Simulation summary

LAK on r2SCAN geometries gives an O atom (bonded to 3 In; 3.44 Å from the defect) at an O vacancy (charge 0; the missing O was bonded to 1 In and 2 Ga; nearest metals In at 1.3 Å, Ga at 1.6 Å, In at 3.5 Å, Ga at 3.5 Å and Ga at 3.5 Å) in amorphous In-Ga-O with In:Ga = 1:1 (remark: such values missed their lab check; a learned potential made the glass; includes a lasting rearrangement of the glass) a ¹⁷O quadrupolar coupling constant C_Q of 4.72 MHz.
r2SCAN+rVV10 predicts that a shorted FeCAP made of (001)-oriented Pca21 HfO₂ and (111)-oriented, titanium-terminated TiN electrodes (8 cation planes thick, rock-salt TiN strained to fit the film, abrupt single-domain model, polarization counted from cubic fluorite, with 1/2 O removed and 1/2 N added for each outermost cation at its top interface) (remark: not checked against measurements; a band edge is near the Fermi level in r2SCAN+rVV10, so carriers may spill into the film; electrons in the film probably pin an interface's barrier) has a change in mean electron barrier of both interfaces on polarization reversal (Pup − P_down) of -0.76 eV.
PBE0-D3(BJ)/SMD//B3LYP-D4 with 12 explicit outer waters predicts that [Cr(C₂H₃N₃)(H₂O)₅]³⁺(aq) + C₂H₃N₃(aq) ⇌ [Cr(C₂H₃N₃)₂(H₂O)₄]³⁺(aq) + H₂O (ligand, in any protonation state: 1,2,4-triazole) (remark: the same calculation in ωB97M-V/SMD missed its lab check; the method's mean absolute error on like measurements is 3.3 log units) has a log K for binding at 25 °C of 1.7.
r²SCAN predicts that an In atom (bonded to 5 O and 1 H; to 5 O without the defect; 1.98 Å from the defect) at an O vacancy holding one H (charge +1; as H on metal; the missing O was bonded to 4 In; nearest metals In at 2.3 Å, In at 2.4 Å, In at 2.5 Å, In at 2.6 Å and In at 3.5 Å) in amorphous In2O3 (remark: not checked against measurements; a learned potential made the glass; without the cell's charged background, about 0.2 eV higher per unit of positive charge; with the core hole its sign may differ) has an In 1s binding energy shift in the initial-state approximation, relative to the In mean in the pristine film of 0.16 eV and a defect-induced initial-state shift in the In 1s binding energy of the same atom of 0.28 eV.
r²SCAN gives MgZnO₂ (Pmc2₁) with 3.12% Mo on the Zn site, 6.6×10²⁰ Mo atoms/cm³ (ordered alloy, periodic array of neutral dopants, at the undoped r2SCAN lattice, site symmetry 1, no spin-orbit coupling) (remark: the same calculation in HSE06 missed its lab check; another form is close in energy, and other methods may prefer it) an optical mass for E ∥ a in the rigid-band model of the undoped crystal at matched electron density of 0.429 m_0, an optical (conductivity) effective mass of electrons in the b direction (undoped host, RBA, same carrier density) of 0.448 m_0 and an optical effective mass along the c axis (undoped host, rigid bands, same electron concentration) of 0.439 m_0.
PBEsol on HSE06 geometries gives Be on Al's site in alpha-Al2O3 [R-3c] (charge 0, spin 1/2, about C1 symmetry, nucleus: Al with 6 O at 1.85 to 1.97 Å, 3.35 Å from the atom with the most spin) an e²qQ/h of ²⁷Al of 1.65 MHz and a spin-up minus spin-down electron count in the atom's Voronoi cell of 0.000 electrons.
HSE06 gives a copper atom occupying a germanium lattice site in zinc-blende GeSi [F4̄3m, #216] (remark: may be too deep; less sure for a partly filled d or f shell; this method missed its lab check) a charge-state transition level (0/-) referenced to the VBM of 0.28 eV and a charge-state transition level (0/-) under the CBM of 0.81 eV.
binary-encounter-Bethe (BEB) theory on G0W0 levels//ωB97X-D3(BJ) predicts that gaseous Ir(thd)(CO)2 (name: dicarbonyl(2,2,6,6-tetramethyl-3,5-heptanedionato)iridium) (remark: not checked against measurements) has a peak electron-impact total ionization cross section (TICS) of 45.4 Å² and an incident electron energy at maximum ionization cross section of 78 eV.
r²SCAN gives an osmium atom occupying a nitrogen lattice site in niobium mononitride [P6̄m2, #187] (chemical-potential range limited by precipitation of the pure elements or by vacancies forming spontaneously, without other compounds as competing phases) (remark: not checked against measurements; may not be converged with the cell's size) an Os impurity formation energy in the Nb-rich limit, referenced to bulk Os of 8.44 eV and an Os impurity formation energy in the N-rich limit, referenced to bulk Os of 11.10 eV.
harmonic transition-state theory on RPBE//rev-vdW-DF2 predicts that the reaction MoH2(EtCp)2* → MoH2(cyclo[C(CH2CH2)CHCHCHCH])(EtCp)* + H* on Mo(110) precovered with 9.1 NH per nm² (1.75 nm² cell) (remark: the layer has a lower arrangement that the search missed; the program warned about an electronic state; the layer rearranges into a higher form than its reference, and a lower one may exist; may be too fast, as any rise to the separated fragments isn't counted) has a log10 of the unblocked reaction probability per gas-surface encounter at 300 °C (no blocking by the layer) of -26.8.
r2SCAN+rVV10 gives monoclinic (P21/c) HfO2 with La on 9.38% of the cation sites and V on 9.38% of the cation sites (stress-free, one quasi-random Hf26La3V3O64 cell) an average effective coordination number of O of 3.0 and a mean O bond length of 2.079 Å.
RPBE on rescaled r2SCAN geometries gives a freestanding [110]-oriented nanowire, 1.33 nm in diameter, of titanium trialuminide [I4/mmm, #139] (D0_22, 48-atom repeat unit (Al₃₆Ti₁₂)) a DOS at EF of 0.727 states/(eV atom).
DD-PBE0 on HSE06 geometries predicts that a complex of a gallium atom occupying a silicon lattice site and a phosphorus atom occupying a silicon lattice site in quartz (silicon dioxide) [P3₂21, #154] (charge +1, spin 1/2, about C1 symmetry, nucleus: O with 2 Si at 1.59 to 1.64 Å, 2.59 Å from the atom with the most spin) (remark: HSE06, which gave the structure, may spread the hole too far) has a Fermi contact hyperfine coupling a_iso of ¹⁷O of -1.84 MHz, a uniaxial hyperfine constant b of the oxygen-17 nucleus (A∥ = a + 2b) of -5.01 MHz, a ¹⁷O quadrupolar coupling constant CQ of -5.32 MHz and a spin-up minus spin-down electron count in the atom's Voronoi cell of 0.023 electrons.
rev-vdW-DF2 gives an ordered monolayer of the thiol C8H18S (R-SH → RS* + ½ H2, R = octyl) on bare NiAl(110) (3.46 molecules per nm², 2 per cell) a number of gauche torsions along the tails, Ng of 0 per cell, an average number of molecule–surface bonds of 2 per molecule, an avg. bond length, adsorbate S to substrate Ni of 2.28 Å and an avg. bond length, adsorbate S to substrate Al of 2.37 Å.
RPBE on r2SCAN geometries predicts that a sodium atom occupying a tantalum lattice site in tantalum monocarbide [Fm3̄m, #225] (chemical-potential range limited by precipitation of the pure elements or by vacancies forming spontaneously, without other compounds as competing phases) (remark: not checked against measurements) has a Na impurity formation energy in the Ta-rich limit, referenced to bulk Na of 2.25 eV and a Na impurity formation energy in the C-rich limit, referenced to bulk Na of 1.83 eV.
r2SCAN+rVV10 predicts that GaN(0001) with a 3/4 ratio of F to top-layer Ga, after replacement of 2.9 N per nm² with 3 F per N (surface unit cell of 1.05 nm²) (remark: a rebuilt layer, which a real surface needn't reach; from a provisional projection; the polar slab has an unscreened field) has an ICOHP before modification, averaged over the intact back bonds to the F and N neighbors of surface Ga that goes on to bind 1 added F of -5.31 eV and an average ICOHP of intact back bonds to F and N after modification, for surface Ga bonded to 1 added F of -5.27 eV.